Calculated properties

Compound, Symmetry, System, Method, Remark, Result
In3 Sc12 Ti1, P4/mmm, "Ti(Sc)[0] defect (site 3 of 5), 32-atom cell, from the pure elements", r2SCAN, -, formation energy 0.6 eV
Ge1 Si1, C2/m, "(001) surface, 6.7 Å film, hydrogen-capped", PBEsol, doubtful: the cell's symmetry or starting geometry may have kept it from a lower structure, ionization energy 5.0 eV
As1 B4 P1 Sb2, R3m, "(112̄0) surface, 8.7 Å film", r2SCAN, -, CBM depth below vacuum 4.6 eV
WPt5Zn4, P4/mmm, -, OFR2, doubtful: it includes the strain energy of another functional's geometry, E_f -0.5 eV/atom
Ge4 O12 Ti1 Zr1, C2, "Va(O)[0] defect (site 2 of 6), 36-atom cell, from the pure elements", LDA, doubtful: it includes the strain energy of another functional's geometry, formation energy 4.8 eV
Nb2 P3 Ta1, Cm, "Va(Nb)[0] defect (site 4 of 4), 48-atom cell, from the pure elements", N12, doubtful: it includes the strain energy of another functional's geometry, formation energy 5.7 eV
Au1 Pd3 Sb8, R3̄, -, LDA, -, density of states N(E) averaged over approximately EF ± 0.4 eV 0.369 states/eV per atom
Hg2 S1 Se1, P2₁/m, -, r2SCAN+D3(BJ), -, volume per atom 26 Å3/atom